Task: estimate the TASK result for Ba2HgAsSb (P21/m, no. 11).
Answer: CBM effective mass 0.25 m₀

Task: estimate the r²SCAN+rVV10 result for ZrTiN2O (C2/m, no. 12) (remark: doubtful).
Answer: CBM effective mass 0.97 m₀

Q: What does DFT-r2SCAN give for Ba3Sc2WO9 (P-3m1, no. 164)?
A: The CBM effective mass is 0.83 m₀.

Q: What does DFT-PBEsol give for Na2In4I3Cl3 (C2, no. 5)?
A: The CBM effective mass is 0.41 m₀.

Q: What does TM give for KRhSe2 (R-3m, no. 166)?
A: The CBM effective mass is 0.31 m₀.

Task: estimate the DFT-PBEsol result for Ba7SrO8 (P-6m2, no. 187).
Answer: CBM effective mass 0.56 m₀

Task: estimate the rVV10 result for AuAsSe4 (P-1).
Answer: CBM effective mass 0.60 m₀

Q: What does DFT-r2SCAN give for BaSrB2S5 (P1, no. 1) (remark: doubtful)?
A: The CBM effective mass is 1.75 m₀.

Task: estimate the TASK result for CsYTlInI6 (R3, no. 146) (remark: doubtful).
Answer: CBM effective mass 3.30 m₀

Task: estimate the WC result for NaLi3ZrSe4 (P-43m, no. 215).
Answer: CBM effective mass 1.00 m₀

Task: estimate the DFT-PBEsol result for Na2ZnSiSe4 (I-42m).
Answer: CBM effective mass 0.38 m₀

Task: estimate the DFT-r2SCAN result for PdAs2 (C2/c, no. 15).
Answer: CBM effective mass 0.14 m₀

Q: What does DFT-HSE06 give for SnGe2SiO8 (C2/m)?
A: The CBM effective mass is 0.30 m₀.

Q: What does DFT-r2SCAN give for Zn2CdHgS4 (P-42m, no. 111)?
A: The CBM effective mass is 0.14 m₀.

Q: What does DFT-r2SCAN give for ZnCd2C3N6 (C2/m, no. 12) (remark: doubtful)?
A: The CBM effective mass is 0.70 m₀.

Task: estimate the DFT-PBEsol result for Pt2Cl5F3 (Cm, no. 8).
Answer: CBM effective mass 0.67 m₀

Task: estimate the r²SCAN+D3(BJ) result for AgZrPO5 (C2/c).
Answer: CBM effective mass 0.55 m₀

Task: estimate the DFT-PBEsol result for K2CaCd2Te4 (C2/m, no. 12).
Answer: CBM effective mass 0.19 m₀

Task: estimate the DFT-r2SCAN result for PbV2O6 (P-31m) (remark: doubtful).
Answer: CBM effective mass 1.97 m₀

Q: What does HISS give for La2Al2O2Se3S (Pmc21, no. 26)?
A: The CBM effective mass is 0.53 m₀.

Q: What does rVV10 give for Cd3NCl2I (Pm, no. 6)?
A: The CBM effective mass is 0.15 m₀.

Task: estimate the DFT-r2SCAN result for Ga2AlAs3 (C2221, no. 20).
Answer: CBM effective mass 0.09 m₀

Task: estimate the r²SCAN+D4 result for Ga3Al2P4As (R3m, no. 160).
Answer: CBM effective mass 0.35 m₀

Q: What does EV93 give for InGaAl2Sb4 (P-4m2, no. 115) (remark: doubtful)?
A: The CBM effective mass is 0.14 m₀.

Q: What does DFT (LDA) give for HgScOSe (C2/m)?
A: The CBM effective mass is 1.06 m₀.

Q: What does DFT-HSE06 give for HgZn3Se3Te (P3m1, no. 156) (remark: doubtful: the gap is so narrow that the bands may be inverted)?
A: The CBM effective mass is 0.07 m₀.

Q: What does DFT-r2SCAN give for BeMg3SeTeS2 (Cm, no. 8)?
A: The CBM effective mass is 0.29 m₀.

Q: What does r²SCAN+D3(BJ)-ATM give for Ca4P2ClI (R-3m, no. 166)?
A: The CBM effective mass is 0.47 m₀.

Q: What does DFT-PBEsol give for Al4PAs3 (Pm, no. 6) (remark: doubtful)?
A: The CBM effective mass is 0.29 m₀.

Task: estimate the DFT-r2SCAN result for Pb3CdS4 (Pmmm, no. 47).
Answer: CBM effective mass 0.30 m₀

Q: What does r²SCAN+D4 give for MgZn3S3Te (Pmn21)?
A: The CBM effective mass is 0.20 m₀.

Q: What does DFT-r2SCAN give for Rb2AuI (P4/mmm, no. 123)?
A: The CBM effective mass is 0.41 m₀.